Calculated properties

According to r2SCAN on r2SCAN+rVV10 geometries, one NH3 molecule in glassy SiO_x at x = 1.5 (Si44O66 structural model) (lowest-energy solute site in one amorphous cell, centred 2.34 Å from the nearest atom of the solute-free host, minimum solute–host separation r(N–Si) = 2.04 Å) (remark: not checked against measurements; the glass is a bond-switching model) has a solution energy (from the free gas, negative if bound) of -0.42 eV. At the PBEsol on rescaled r2SCAN geometries level, F_i in Ta5N6 [P6_3/mcm] (most favorable position, F surrounded by 6 N and 2 Ta atoms, with respect to F in gaseous F2) (remark: not checked against measurements; the real crystal is probably full of vacancies, unlike this ideal one) shows a solution energy (without zero-point energy) of 0.18 eV and a solution energy (with zero-point energy from r2SCAN) of 0.22 eV.